Simulation summary

HSE06 hybrid DFT gives S on O's site next to a vacancy of O in alpha-quartz SiO2 (P3221) (charge +1, spin 1/2, about C1 symmetry, nucleus: S with 2 Si at 2.10 Å, part of the defect, 2.1 Å from the atom with the most spin) (remark: this charge is never the stable one; the sign means little, as η is near 1) a ³³S nuclear quadrupole coupling constant of 22.1 MHz and a η$_{EFG}$ of 0.95.
r²SCAN on HSE06 geometries gives Pt$_{\mathrm{Si}}$–S$_{\mathrm{Si}}$ in diamond cubic silicon (Fd$\bar{3}$m) (charge -1, spin 1/2, about Cs symmetry, nucleus: S with 2 Si at 2.20 Å and 1 Pt at 2.40 Å, part of the defect, 2.4 Å from the atom with the most spin) (remark: this charge is never the stable one) a ³³S nuclear quadrupole coupling constant of 19.3 MHz and an atomic spin population (Voronoi partitioning) of 0.017 electrons.
PBEsol on HSE06 geometries predicts that N$_{\mathrm{C}}$–S$_{\mathrm{C}}$ in diamond (carbon) (charge 0, spin 1/2, about Cs symmetry, nucleus: S with 3 C at 1.67 to 1.77 Å, part of the defect and with the most spin) (remark: this charge is never the stable one) has a ³³S nuclear quadrupole coupling constant of 32.8 MHz and an atomic spin population (Voronoi partitioning) of 0.219 electrons.
PBEsol on HSE06 geometries gives S on Ge's site next to Si on Ge's site in diamond-cubic Ge (Fd-3m) (at the measured lattice, charge +1, spin 1/2, about Cs symmetry, nucleus: S with 1 Si at 2.26 Å and 2 Ge at 2.45 Å, part of the defect, 2.97 Å from the atom with the most spin) a ³³S nuclear quadrupole coupling constant of 14.9 MHz and an atomic spin population (Voronoi partitioning) of 0.079 electrons.
DD-PBE0 on HSE06 geometries gives S$_{\mathrm{O}}$–V$_{\mathrm{O}}$ in monoclinic hafnium oxide (P2$_1$/c) (charge +1, spin 1/2, on the O site with 3 Hf at a mean 2.08 Å and the O site with 3 Hf at a mean 2.08 Å, about C1 symmetry, nucleus: S with 4 Hf at 2.37 to 2.94 Å, part of the defect, 3.82 Å from the atom with the most spin) a ³³S nuclear quadrupole coupling constant of 8.45 MHz and an atomic spin population (Voronoi partitioning) of 0.080 electrons.